Simulation summary

According to GGA-PBE, ordered Sn$_{0.25}$Ge$_{0.75}$O$_{2}$ (space group Cmmm) (-4.5% uniaxial strain along [001]) has a lattice constant a of 6.547 Å, a lattice constant b of 6.612 Å, a lattice constant c of 5.729 Å, a density of 6.221 g/cm³, a mean distance to the nearest neighbour of 1.891 Å and a shortest distance from Sn to its first shell of neighbours of 2.009 Å. At the GGA-PBE level, In1 N3 Sc2 (space group P$\bar{3}$m1) (at 3 GPa) shows a lowest optical phonon at the zone centre (negative if imaginary) of 117.7 cm⁻¹, a mean electronic relative permittivity of 9.467, a long-wavelength refractive index (mean over directions) of 3.077 and a birefringence (extraordinary less ordinary index) of -0.054. At the LDA level, Nb1 S2 Se2 W1 (space group P3m1) shows a density of states within about 0.2 eV of the Fermi level of 0.455 states/eV per atom. According to PET-MAD-S 1.6 (machine-learned potential), zinc-blende GaSb (space group F-43m) has a bulk modulus of 49 GPa. As measured, it has a bulk modulus of 56.14 GPa (298 K, isothermal). According to MACE-MPA-0 (machine-learned potential), Hf1 O4 V1 (space group P$\bar{4}$2$_{1}$m) has a volume of 11.5 Å³ per atom. At the PET-OMAD-S (machine-learned potential) level, Al1 As3 Ga2 (space group P3m1) (-2.4% biaxial strain in the (10-10) plane) shows a volume of 22.1 Å³ per atom. At the r²SCAN level, Heusler VFe$_{2}$Al (+2% biaxial strain in the (110) plane) (remark: without LO-TO splitting) shows a highest zone-center phonon of 392 cm⁻¹. At the GGA-PBE level, Al2 In3 N6 Sc1 (space group P31m) (-2.4% uniaxial strain along [11-20]) shows an electron effective mass of 0.19 electron masses. At the MACE-MPA-0 (machine-learned potential) level, Fe3 Ni1 Si8 (space group Pmmm) shows a volume of 13.2 Å³ per atom. According to GGA-PBEsol, H2 Ni1 Zr1 (space group Cmmm) has a computed band gap of 0.00 eV. At the r2SCAN+SOC level, CuSbTe2 (space group R-3m) shows a density of states within about 0.2 eV of the Fermi level of 0.321 states/eV per atom and a mean Fermi velocity of 7.701 10⁵ m/s. According to GGA-PBEsol, Ba2 Fe1 Mn1 O6 (space group P4/mmm) has a density of 6.793 g/cm³, a mean distance to the nearest neighbour of 2.103 Å, a lattice constant a of 3.889 Å, a lattice constant c of 7.781 Å and a mean distance from the Fe site to its 6 nearest neighbours of 1.942 Å.